Calculated properties

We ran r2SCAN+rVV10 on the P21/c NdSe2(10-2)/R-3m CaGa2As2(10-14) interface and found that its interfacial work of separation is 0.83 J/m2, its shortest distance across the interface is 2.42 Å and its interface dipole potential is 1.41 eV.
When the P63/mmc C(0001)/Pm-3m MgAu(110) interface is calculated with r2SCAN+rVV10, the interfacial work of separation is 0.38 J/m2, the shortest distance across the interface is 3.37 Å and the ΔΦ (C relative to MgAu) is 0.14 eV.